Q: What does r²SCAN+rVV10 give for ZnHgMg2S4 (I-42m, #121)?
A: The atomic volume is 22 Å³/atom.

Task: estimate the HSEsol result for Cs2Te2 (Pbam, #55).
Answer: atomic volume 43 Å³/atom

Task: estimate the r²SCAN result for Mg3Y4Li (R-3m, #166).
Answer: atomic volume 27 Å³/atom

Q: What does r²SCAN+rVV10 give for NdSiSe3 (P2_1/c, #14)?
A: The atomic volume is 25 Å³/atom.